Computed values

Calculations on a Si vacancy near the interface of SiO2 on the polar faces of 4H-SiC (model 4) (3.8 Å from the SiO₂/4H-SiC(0001̄) interface (C face, interface 2), on the SiC side, site bonded to 4 C) with HSE06 (remark: one site in one model; this method missed its lab check) yield a vertical level above valence band of 4H-SiC (charge -2 to -3) of 3.14 eV, a relaxation energy after the vertical transition (charge -2 to -3) of 0.35 eV, a vertical level above valence band of 4H-SiC (charge -3 to -2) of 2.41 eV, a relaxation energy after the vertical transition (charge -3 to -2) of 0.37 eV and a mass-weighted displacement ΔQ between the charge states (-2/-3) of 0.9 amu^½ Å.